Task: estimate the r²SCAN+D3(BJ) result for As2 Bi1 Te3 (P-3m1, trigonal) (under +1.2% shear between [1-100] and [0001]).
Answer: energy relative to the unstrained cell 0.414 meV/atom and shear stress 0.390 GPa

Q: What does LDA give for Pb2HgO2Cl2 (C2/m) (-1.2% biaxial strain in the (010) plane)?
A: The energy relative to the unstrained cell is 0.961 meV/atom and the mean in-plane stress, positive in tension is -0.628 GPa.

Task: estimate the PET-OMAD-S (machine-learned potential) result for TiAl2 (I41/amd) (-1.5% biaxial strain in the (001) plane).
Answer: energy relative to the unstrained cell 4.757 meV/atom and mean in-plane stress, positive in tension -3.420 GPa

Task: estimate the PET-MAD-S 1.6+D3(BJ) (machine-learned potential) result for B-type yttria ((010)-plane biaxial strain: +3%).
Answer: energy relative to the unstrained cell 18.95 meV/atom and mean in-plane stress, positive in tension 7.430 GPa

Q: What does PBEsol give for an atomically thin sheet of Bi1 In1 Sn1 Te4 (+2% uniaxial strain along the shortest lattice vector)?
A: The energy relative to the unstrained cell is 1.166 meV/atom and the uniaxial stress, positive in tension is 0.973 N/m.

Q: What does PBEsol give for LaMn2GeSi (I4mm) (+1.5% biaxial strain in the (001) plane, other dimensions held)?
A: The energy relative to the unstrained cell is 6.262 meV/atom and the mean in-plane stress, positive in tension is 3.985 GPa.

Q: What does PET-OMat-S (machine-learned potential) give for Cr5Ge3C (P63/mcm) (-1.2% uniaxial strain along [0001])?
A: The energy relative to the unstrained cell is 1.313 meV/atom and the uniaxial stress, positive in tension is -2.991 GPa.

Task: estimate the optB88-vdW result for Ba1 Cu2 O2 (I41/amd, tetragonal) ((001) plane strained biaxially by +3%, remaining dimensions unchanged).
Answer: energy relative to the unstrained cell 12.43 meV/atom and mean in-plane stress, positive in tension 3.725 GPa